DFT results

Q: What does PET-MAD-S 1.6 (machine-learned potential) give for TiZr3O8 (I-42m) (remark: doubtful: the cell and its end members may not have kept one structure)?
A: The ΔE_mix vs. P42/nmc ZrO2 and P42/nmc TiO2 is -29.60 meV per atom.

Task: estimate the DFT (PBE) result for Ti3ZrO8 (I-42m) (remark: doubtful: it includes the strain energy of another functional's geometry).
Answer: ΔE_mix vs. P42/nmc ZrO2 and P42/nmc TiO2 -9.690 meV per atom

Task: estimate the HSE06 hybrid DFT result for zirconium titanate (I41/a) (remark: doubtful: it includes the strain energy of another functional's geometry).
Answer: ΔE_mix vs. P42/nmc ZrO2 and P42/nmc TiO2 -67.12 meV per atom